r2SCAN gives RaNiC2 [P4/nmm] a ΔE_f of -0.06 eV atom⁻¹. r2SCAN gives fergusonite YNbO4 [C2/c] a shear modulus μ of 63 GPa and a Young modulus of 167 GPa. HSE06 gives Li4Ba6Sr6Ag2Sc6Hf3O24Te6 [Immm] a theoretical band gap with SOC of 2.84 eV. PBEsol predicts that CrV3Ti2B2C4 [Amm2, No. 38] has a crystal density of 5.64 g cm⁻³, a formation energy with respect to competing phases of 44 meV atom⁻¹ and a density of states at the Fermi level of 0.49 per eV per atom. r2SCAN+rVV10 gives Cs4Te3Se [Pbam, No. 55] a crystal density of 4.91 g cm⁻³, a formation energy with respect to competing phases of 3 meV atom⁻¹ and a cohesive energy per atom of 2.79 eV atom⁻¹. r2SCAN predicts that CoFeP [Pnma, No. 62] has a ΔE_f of -0.43 eV atom⁻¹. r2SCAN gives ThAl2CaO6 [Pmma, No. 51] a ΔE_f of -3.57 eV atom⁻¹. r2SCAN+rVV10, without spin-orbit coupling, at 300 K predicts that CdMgTe2 [I-42d, No. 122] has a DOS effective mass of electrons m_de of 0.16 m_0 and a hole density-of-states effective mass of 2.15 m_0. r2SCAN+rVV10 predicts that indium(II) sulfide [I4/mmm, No. 139] has a total magnetic moment per atom of 0.00 μB per atom. r2SCAN predicts that the (110) surface of Sc2CuAu [Fm-3m] has a surface energy γ of 1.31 J/m2. r2SCAN gives CdLa2As4 [P21, No. 4] a total magnetic moment per atom of 0.00 μB per atom. r2SCAN predicts that Ga3Cu2Co12Fe15 [P4/mmm, No. 123] has a ΔE_f of -0.15 eV atom⁻¹.